DFT results

compound; space group; theory; direct optical absorption onset E_onset at 1 μm⁻¹ [eV]; calculated offset of the absorption onset above the band gap [eV]; direct optical absorption onset E_onset at 10 μm⁻¹ [eV]; direct contribution to the absorption coefficient at 589 nm [per μm]; ideal solar conversion efficiency of a 0.5 micron thick PV cell without phonon-assisted absorption [%]
triclinic C10H12IN3O; P-1; r²SCAN+rVV10 shifted to the HSE06 gap; 3.44; 0.10; 3.87; 0.00; 1.6